Simulation summary

According to harmonic transition-state theory on optB88-vdW//rev-vdW-DF2, the reaction MoH2Cp2* + H* → MoH2(Cp)* + CpH* on Mo(110) (remark: the same calculation in rev-vdW-DF2 missed its lab check on barriers; the saddle is only one stage's, and another may be higher; the barrier may be far too high, as the path may not begin at the reactant's lowest pose; DFT didn't follow the whole path) has a lg(k_rev/s⁻¹) at 300 °C, site-normalised, unit coverages of 6.6.
At the harmonic transition-state theory on RPBE//rev-vdW-DF2 level, the reaction HCOOH* → CHOH* + O* on Ru(0001) precovered with 5.9 Cl per nm² (1.02 nm² cell) (remark: an adsorbed state may be short-lived) shows a lg(k_rev/s⁻¹) at 300 °C, site-normalised, unit coverages of 5.7.
At the harmonic transition-state theory on optB88-vdW//rev-vdW-DF2 level, the reaction IrO(MeCp)* → Ir(MeCp)* + O* on Ir(100) (remark: the same calculation in rev-vdW-DF2 missed its lab check on barriers) shows a lg(k_rev/s⁻¹) at 300 °C, site-normalised, unit coverages of 2.8.
At the harmonic transition-state theory on RPBE//rev-vdW-DF2 level, the surface step CpRh(cod)* → Rh(cyclo[CCHCHCHCH])(cod)* + H* on the Rh(100) surface (cod: 1,5-cyclooctadiene) (remark: an adsorbate's ring lies on the surface, and has nearly left its metal) shows a lg(k_rev/s⁻¹) at 300 °C, site-normalised, unit coverages of -4.4.